{"compound": "Mo3Al", "space_group": "Pm-3n", "system": "free-standing 0.74 nm diameter [111] nanowire, 24 atoms per repeat, as Al6Mo18, 300 K, current along the wire", "method": "PBEsol + non-self-consistent spin-orbit coupling on rescaled r2SCAN geometries", "remark": "not checked against measurements; functionals differ widely on its moments", "Sharvin conductance [G₀]": 3.64, "ballistic electrical conductance divided by cross-section area [×10¹⁵ S/m²]": 0.673, "(G_bal/A)/(G_bal/A)_bulk": 1.36, "conductivity ratio σ/σ_bulk assuming equal, constant relaxation times": 1.04}
{"compound": "tetragonal HfAl₃", "space_group": "I4/mmm", "system": "freestanding 0.47-nm-diameter nanowire oriented along the [100] direction, D0_22, 4-atom repeat unit (Al₃Hf), T = 300 K, axial transport", "method": "RPBE on rescaled r2SCAN geometries", "remark": "not checked against measurements; functionals differ widely on its moments; another spin state competes", "ballistic quantum conductance at ΔE_F = -0.2 eV [G₀]": 3.89, "ballistic quantum conductance at ΔE_F = -0.1 eV [G₀]": 3.90, "ballistic quantum conductance at ΔE_F = +0.1 eV [G₀]": 2.78, "ballistic quantum conductance at ΔE_F = +0.2 eV [G₀]": 2.02}
{"compound": "cubic AlSc", "space_group": "Pm3̄m", "system": "freestanding 0.6-nm-diameter nanowire oriented along the [100] direction, periodic Al₃Sc₂ cell of 5 atoms, current parallel to the wire, at 300 K", "method": "PBEsol on rescaled r2SCAN geometries", "remark": "not checked against measurements; functionals differ widely on its moments", "Sharvin conductance [G₀]": 2.86, "ballistic electrical conductance divided by cross-section area [×10¹⁵ S/m²]": 0.792, "(G_bal/A)/(G_bal/A)_bulk": 2.13, "conductivity ratio σ/σ_bulk assuming equal, constant relaxation times": 1.42, "relative contribution of the majority spin channel to the total ballistic conductance [%]": 42}
{"compound": "tetragonal ditantalum silicide", "space_group": "I4/mcm", "system": "freestanding 0.65-nm-diameter nanowire oriented along the [110] direction, periodic Ta₁₂Si₆ cell of 18 atoms, current parallel to the wire, at 300 K", "method": "r2SCAN", "remark": "not checked against measurements; magnetic here, unlike the bulk, perhaps spuriously", "ballistic quantum conductance at ΔE_F = -0.2 eV [G₀]": 0.996, "ballistic quantum conductance at ΔE_F = -0.1 eV [G₀]": 0.893, "ballistic quantum conductance at ΔE_F = +0.1 eV [G₀]": 1.12, "ballistic quantum conductance at ΔE_F = +0.2 eV [G₀]": 2.76}
{"compound": "Ru2Si", "space_group": "Pnma", "system": "free-standing 0.58 nm diameter [001] nanowire, 15 atoms per repeat, as Ru10Si5, 300 K, current along the wire", "method": "r2SCAN", "remark": "not checked against measurements; partly reconstructed from the ideal cut; magnetic here, unlike the bulk, perhaps spuriously; functionals differ widely on its moments; gapped, so only thermal carriers conduct and the value is very unsure", "Sharvin conductance [G₀]": 0.0637, "ballistic electrical conductance divided by cross-section area [×10¹⁵ S/m²]": 0.0187, "(G_bal/A)/(G_bal/A)_bulk": 0.0345, "conductivity ratio σ/σ_bulk assuming equal, constant relaxation times": 0.0072}
{"compound": "cubic purple gold", "space_group": "Fm3̄m", "system": "freestanding 0.48-nm-diameter nanowire oriented along the [100] direction, periodic Al₄Au₂ cell of 6 atoms, current parallel to the wire, at 300 K", "method": "PBEsol + non-self-consistent spin-orbit coupling on rescaled r2SCAN geometries", "remark": "not checked against measurements", "ballistic quantum conductance at ΔE_F = -0.2 eV [G₀]": 1.91, "ballistic quantum conductance at ΔE_F = -0.1 eV [G₀]": 1.53, "ballistic quantum conductance at ΔE_F = +0.1 eV [G₀]": 0.940, "ballistic quantum conductance at ΔE_F = +0.2 eV [G₀]": 1.41}
{"compound": "tetragonal dimolybdenum nitride", "space_group": "I4₁/amd", "system": "freestanding 0.48-nm-diameter nanowire oriented along the [110] direction, periodic Mo₆N₃ cell of 9 atoms, current parallel to the wire, at 300 K", "method": "r2SCAN", "remark": "not checked against measurements; partly reconstructed from the ideal cut; magnetic here, unlike the bulk, perhaps spuriously; functionals differ widely on its moments; another spin state competes; gapped, so only thermal carriers conduct and the value is very unsure", "Sharvin conductance [G₀]": 0.0057, "ballistic electrical conductance divided by cross-section area [×10¹⁵ S/m²]": 0.0025, "(G_bal/A)/(G_bal/A)_bulk": 0.0027, "conductivity ratio σ/σ_bulk assuming equal, constant relaxation times": 0.0007}
{"compound": "trigonal Al₃Pt₂", "space_group": "P3̄m1", "system": "freestanding 1.03-nm-diameter nanowire oriented along the [101̄0] direction, periodic Al₂₂Pt₁₆ cell of 38 atoms, current parallel to the wire, at 300 K", "method": "RPBE on rescaled r2SCAN geometries", "remark": "not checked against measurements", "ballistic quantum conductance at ΔE_F = -0.2 eV [G₀]": 4.09, "ballistic quantum conductance at ΔE_F = -0.1 eV [G₀]": 4.77, "ballistic quantum conductance at ΔE_F = +0.1 eV [G₀]": 4.35, "ballistic quantum conductance at ΔE_F = +0.2 eV [G₀]": 4.19}
{"compound": "trigonal Al₃Ni₂", "space_group": "P3̄m1", "system": "freestanding 0.85-nm-diameter nanowire oriented along the [21̄1̄0] direction, periodic Al₁₀Ni₇ cell of 17 atoms, current parallel to the wire, at 300 K", "method": "r2SCAN", "remark": "not checked against measurements", "ballistic quantum conductance at ΔE_F = -0.2 eV [G₀]": 3.63, "ballistic quantum conductance at ΔE_F = -0.1 eV [G₀]": 3.34, "ballistic quantum conductance at ΔE_F = +0.1 eV [G₀]": 3.63, "ballistic quantum conductance at ΔE_F = +0.2 eV [G₀]": 4.49}
{"compound": "orthorhombic palladium monosilicide", "space_group": "Pnma", "system": "freestanding 0.43-nm-diameter nanowire oriented along the [001] direction, periodic Pd₃Si₃ cell of 6 atoms, current parallel to the wire, at 300 K", "method": "RPBE on rescaled r2SCAN geometries", "remark": "not checked against measurements; partly reconstructed from the ideal cut; gapped, so only thermal carriers conduct and the value is very unsure", "Sharvin conductance [G₀]": 0.000, "ballistic electrical conductance divided by cross-section area [×10¹⁵ S/m²]": 0.000, "(G_bal/A)/(G_bal/A)_bulk": 0.0001, "conductivity ratio σ/σ_bulk assuming equal, constant relaxation times": 0.000}
{"compound": "Ta2N", "space_group": "P-3m1", "system": "free-standing 1.02 nm diameter [0001] nanowire, 30 atoms per repeat, as Ta20N10, 300 K, current along the wire", "method": "RPBE on rescaled r2SCAN geometries", "remark": "not checked against measurements; functionals differ widely on its moments; another spin state competes", "ballistic quantum conductance at ΔE_F = -0.2 eV [G₀]": 3.36, "ballistic quantum conductance at ΔE_F = -0.1 eV [G₀]": 2.90, "ballistic quantum conductance at ΔE_F = +0.1 eV [G₀]": 3.14, "ballistic quantum conductance at ΔE_F = +0.2 eV [G₀]": 2.70}
{"compound": "Al3Zr", "space_group": "I4/mmm", "system": "free-standing 0.48 nm diameter [110] nanowire, D023 structure, 6 atoms per repeat, as Al4Zr2, 300 K, current along the wire", "method": "PBEsol on rescaled r2SCAN geometries", "remark": "not checked against measurements", "Sharvin conductance [G₀]": 1.68, "ballistic electrical conductance divided by cross-section area [×10¹⁵ S/m²]": 0.716, "(G_bal/A)/(G_bal/A)_bulk": 1.65, "conductivity ratio σ/σ_bulk assuming equal, constant relaxation times": 0.758, "relative contribution of the majority spin channel to the total ballistic conductance [%]": 31}
{"compound": "cubic tantalum monocarbide", "space_group": "Fm3̄m", "system": "freestanding 0.79-nm-diameter nanowire oriented along the [110] direction, periodic Ta₇C₇ cell of 14 atoms, current parallel to the wire, at 300 K", "method": "RPBE on rescaled r2SCAN geometries", "remark": "not checked against measurements; functionals differ widely on its moments", "ballistic quantum conductance at ΔE_F = -0.2 eV [G₀]": 4.35, "ballistic quantum conductance at ΔE_F = -0.1 eV [G₀]": 3.90, "ballistic quantum conductance at ΔE_F = +0.1 eV [G₀]": 4.64, "ballistic quantum conductance at ΔE_F = +0.2 eV [G₀]": 3.91}
{"compound": "orthorhombic titanium disilicide", "space_group": "Cmcm", "system": "freestanding 0.45-nm-diameter nanowire oriented along the [100] direction, periodic TiSi₃ cell of 4 atoms, current parallel to the wire, at 300 K", "method": "RPBE on rescaled r2SCAN geometries", "remark": "not checked against measurements; partly reconstructed from the ideal cut; very sensitive to the Fermi level", "ballistic quantum conductance at ΔE_F = -0.2 eV [G₀]": 1.40, "ballistic quantum conductance at ΔE_F = -0.1 eV [G₀]": 0.870, "ballistic quantum conductance at ΔE_F = +0.1 eV [G₀]": 2.50, "ballistic quantum conductance at ΔE_F = +0.2 eV [G₀]": 2.67}
{"compound": "Al3Ir", "space_group": "P63/mmc", "system": "free-standing 1.35 nm diameter [2-1-10] nanowire, 40 atoms per repeat, as Al30Ir10, 300 K, current along the wire", "method": "PBEsol on rescaled r2SCAN geometries", "remark": "not checked against measurements", "Sharvin conductance [G₀]": 8.58, "ballistic electrical conductance divided by cross-section area [×10¹⁵ S/m²]": 0.465, "(G_bal/A)/(G_bal/A)_bulk": 1.73, "conductivity ratio σ/σ_bulk assuming equal, constant relaxation times": 1.47}
{"compound": "TaN", "space_group": "P-6m2", "system": "free-standing 1.34 nm diameter [0001] nanowire, 38 atoms per repeat, as Ta19N19, 300 K, current along the wire", "method": "RPBE on rescaled r2SCAN geometries", "remark": "not checked against measurements; a lower magnetic state may have been missed", "ballistic quantum conductance at ΔE_F = -0.2 eV [G₀]": 6.86, "ballistic quantum conductance at ΔE_F = -0.1 eV [G₀]": 5.89, "ballistic quantum conductance at ΔE_F = +0.1 eV [G₀]": 8.75, "ballistic quantum conductance at ΔE_F = +0.2 eV [G₀]": 9.02}